Calculated properties

## wurtzite aluminium nitride, Va_N-Ga_Al pair, charge +2, spin 1/2, about Cs symmetry, nucleus: Ga with 3 N at 1.89 to 1.90 Å, part of the defect and with the most spin
r2SCAN on HSE06 geometries results
⁶⁹Ga nuclear quadrupole coupling eQV_zz/h: 70.6 MHz
Voronoi spin population of the atom: 0.216 electrons

## α-gallium mononitride, point defect Rh_i, charge +1, spin 1, about C3v symmetry, nucleus: Ga with 4 N at 1.94 to 1.96 Å, 3.95 Å from the atom with the most spin, mean of 3 alike
PBEsol on HSE06 geometries results
⁶⁹Ga nuclear quadrupole coupling eQV_zz/h: 7.08 MHz
Voronoi spin population of the atom: 0.013 electrons

## θ-Al2O3 in C2/m, Ga on Al's site next to Si on Al's site, charge 0, spin 1/2, on the Al site with 4 O at a mean 1.77 Å and the Al site with 4 O at a mean 1.77 Å, about C1 symmetry, nucleus: Ga with 4 O at 1.84 to 1.95 Å, part of the defect, 2.56 Å from the atom with the most spin
PBEsol on HSE06 geometries results
remark: this charge is never the stable one
⁶⁹Ga nuclear quadrupole coupling eQV_zz/h: 24.5 MHz
Voronoi spin population of the atom: 0.221 electrons

## monoclinic gallium sesquioxide, point defect Ti_Ga, charge 0, spin 1/2, on the Ga site with 6 O at a mean 2.00 Å, about Cs symmetry, nucleus: Ga with 4 O at 1.83 to 1.86 Å, 3.45 Å from the atom with the most spin, mean of 2 alike
PBEsol on HSE06 geometries results
⁶⁹Ga nuclear quadrupole coupling eQV_zz/h: 14.9 MHz
Voronoi spin population of the atom: 0.001 electrons

## indium gallium zinc oxide in No. 10, Va_Ga-W_In pair, Ga and Zn ordered in rows, charge -1, spin 1/2, on the In site with 6 O at a mean 2.19 Å, about C1 symmetry, nucleus: Ga with 5 O at 1.79 to 2.14 Å, 3.62 Å from the atom with the most spin
DD-PBE0 on HSE06 geometries results
remark: sensitive to the k-mesh; the sign means little, as η is near 1
⁶⁹Ga nuclear quadrupole coupling eQV_zz/h: -41.2 MHz